Task: estimate the RPBE result for substitutional W on the Si sublattice paired with a single Si vacancy in tetragonal WSi2 (tungsten disilicide) (space group #139) (remark: the same calculation in r2SCAN missed its lab check on diffusion in compounds; a lower path may exist; uses lower magnetic states in which it wasn't relaxed; may not be converged with the cell's size).
Answer: defect formation energy plus migration barrier along the c axis, stoichiometric crystal at 300 °C 7.90 eV